DFT results

| crystal | symmetry | functional | result | expt. |
|---|---|---|---|---|
| TaS | P-6m2 | GGA-PBEsol | mass per unit volume 11.79 g/cm^3; Fermi-level density of states 0.59 per eV per atom | TaS (phase not stated): density 9.2 g/cm³ |
| Ba3Ga2Ge4O14 | P321 | r²SCAN | mass per unit volume 5.50 g/cm^3; decomposition energy (negative if stable) 14 meV/atom; cohesive energy Ec 5.24 eV/atom | - |